Computed values

Crystal; Symmetry; Method; Result
orthorhombic LiNH2SO3; Pca21; r2SCAN meta-GGA; average electron effective mass 0.59 m_0
tetragonal Sc5Pd2Bi; I4/mcm; r2SCAN meta-GGA; "Im ε_inter at ħω = 3 eV 12; Im ε_inter at ħω = 5 eV 7.8"